First-principles data

| formula | system | method | remark | E_B(Ga 2p) − ⟨E_B(Ga 2p, defect-free film)⟩ [eV] |
|---|---|---|---|---|
| amorphous phase of InGaZnO4 (270 K/ps quench) | Ga atom (neighbours O at 1.83, 1.84, 1.85 and 1.87 Å; nearest metal Zn at 3.01 Å; 2.47 Å from the defect) at interstitial H (charge +1; as a hydroxyl; nearest metals Ga at 2.5 Å, In at 2.7 Å, Zn at 3.0 Å, In at 3.2 Å and Ga at 3.6 Å) | r²SCAN ΔSCF | not checked against measurements; a learned potential made the glass; without the cell's charged background, about 0.2 eV higher per unit of positive charge | 0.28 |